Simulation summary

a parallel bilayer of GaSe-type AlSe sliding from AbbA BccB to AbbA CaaC stacking (sites lettered from the bottom, anions in capitals) was studied in r²SCAN+rVV10 (remark: not checked against measurements), where its 2D elastic constant C11 of one layer equals 82.7 N/m and its 2D elastic constant C12 of one layer equals 20.6 N/m.
Within ωB97M-V/C-PCM//B3LYP-D4, the aqueous cleavage of the Si-N bond of Si(NHSiH3)2F-NHSiH3 (a cluster model of silicon nitride) by acid hydrolysis with H3O⁺ (3 further explicit waters, etchant at 1 mol/L, associative path) (remark: this method missed its lab check) is found to have a Gibbs energy of the second intermediate relative to the separated reactants (adduct, 25 °C) of 26.8 kJ/mol, a Gibbs energy of the third intermediate relative to the separated reactants (adduct, 25 °C) of 40.1 kJ/mol and a Gibbs energy of the fourth intermediate relative to the separated reactants (adduct, 25 °C) of 2.6 kJ/mol.